Task: estimate the hybrid DFT (HSE06) result for Zr on Hf's site in HfO2 in Pca21 (charge -1, spin 1/2, about C1 symmetry, nucleus: Hf with 7 O at 2.04 to 2.27 Å, 3.52 Å from the atom with the most spin) (remark: hardly checked against measurements for such a metal; the electron may be partly the host's own; the isotropic part lacks core polarization).
Answer: isotropic ¹⁷⁷Hf hyperfine coupling a 15.6 MHz and axial ¹⁷⁷Hf hyperfine coupling b (A∥ = a + 2b) 0.42 MHz

Task: estimate the hybrid DFT (HSE06) result for N on O's site next to N on O's site in HfSiO4 in I41/amd (charge -1, spin 1/2, about C1 symmetry, nucleus: Hf with 7 O at 2.10 to 2.34 Å and 1 N at 2.19 Å, 4.74 Å from the atom with the most spin) (remark: this charge is never the stable one; the isotropic part lacks core polarization).
Answer: isotropic ¹⁷⁷Hf hyperfine coupling a 17.0 MHz and axial ¹⁷⁷Hf hyperfine coupling b (A∥ = a + 2b) 1.91 MHz

Task: estimate the PBEsol on HSE06 geometries result for Ca on Al's site next to Hf on Al's site in wurtzite AlN in P63mc (charge +1, spin 1/2, about C1 symmetry, nucleus: Hf with 4 N at 1.98 to 2.05 Å, part of the defect, 4.74 Å from the atom with the most spin) (remark: the isotropic part lacks core polarization).
Answer: isotropic ¹⁷⁷Hf hyperfine coupling a 0.03 MHz and axial ¹⁷⁷Hf hyperfine coupling b (A∥ = a + 2b) 0.03 MHz

Q: What does r2SCAN on HSE06 geometries give for the complex formed by N replacing O and Hf replacing Y in cubic yttria in Ia-3, no. 206 (charge +1, spin 1/2, on the Y site with 6 O at a mean 2.28 Å, about C1 symmetry, nucleus: Hf with 5 O at 2.10 to 2.18 Å and 1 N at 2.14 Å, part of the defect, 2.14 Å from the atom with the most spin) (remark: the isotropic part lacks core polarization)?
A: The isotropic ¹⁷⁷Hf hyperfine coupling a is -33.8 MHz and the axial ¹⁷⁷Hf hyperfine coupling b (A∥ = a + 2b) is -0.68 MHz.

Task: estimate the hybrid DFT (HSE06) result for the complex formed by Hf replacing Si and C replacing Si in beta-silicon nitride (charge +1, spin 1/2, about C1 symmetry, nucleus: Hf with 5 N at 1.99 to 2.78 Å, part of the defect, 3.22 Å from the atom with the most spin) (remark: the isotropic part lacks core polarization).
Answer: isotropic ¹⁷⁷Hf hyperfine coupling a -6.19 MHz and axial ¹⁷⁷Hf hyperfine coupling b (A∥ = a + 2b) -0.41 MHz

Task: estimate the hybrid DFT (HSE06) result for Fe replacing Hf in HfZrO4 (HZO) in Pc, no. 7 (polar orthorhombic phase, Hf and Zr in alternate (001) planes, charge +1, spin 5/2, about C1 symmetry, nucleus: Hf with 7 O at 2.02 to 2.29 Å, 4.07 Å from the atom with the most spin) (remark: hardly checked against measurements for such a metal; a lower, rearranged state exists; the isotropic part lacks core polarization).
Answer: isotropic ¹⁷⁷Hf hyperfine coupling a -2.75 MHz and axial ¹⁷⁷Hf hyperfine coupling b (A∥ = a + 2b) 0.06 MHz

Q: What does r2SCAN on HSE06 geometries give for the complex formed by Hf replacing Zr and Al replacing Zr in monoclinic zirconium dioxide (charge 0, spin 1/2, about C1 symmetry, nucleus: Hf with 7 O at 2.04 to 2.27 Å, part of the defect, 5.68 Å from the atom with the most spin) (remark: a lower, rearranged state exists; the isotropic part lacks core polarization)?
A: The isotropic ¹⁷⁷Hf hyperfine coupling a is -0.14 MHz and the axial ¹⁷⁷Hf hyperfine coupling b (A∥ = a + 2b) is 0.02 MHz.

Task: estimate the r2SCAN on HSE06 geometries result for the complex formed by Hf replacing Al and Hf replacing Al in sapphire (aluminum oxide) (charge 0, spin 1, about Ci symmetry, nucleus: Hf with 6 O at 2.05 to 2.17 Å, part of the defect and with the most spin, mean of 2 alike) (remark: hardly checked against measurements for such a metal; the ground state is unsure; the orbital term is left out, and may be large; the isotropic part lacks core polarization).
Answer: isotropic ¹⁷⁷Hf hyperfine coupling a 12.7 MHz and axial ¹⁷⁷Hf hyperfine coupling b (A∥ = a + 2b) 7.40 MHz